Computed values

[B3LYP-D4/C-PCM with no outer waters] [Co(CO3)(H2O)4] (solvent: water), distorted octahedral, quartet, ligand bound by 2 O; ligand, in any protonation state: carbonate: shortest Co–O(ligand) bond length = 2.088 Å, longest bond length from Co to the ligand's O = 2.094 Å, minimum Co–O(H2O) bond distance = 2.132 Å, longest Co–OH2 bond length = 2.168 Å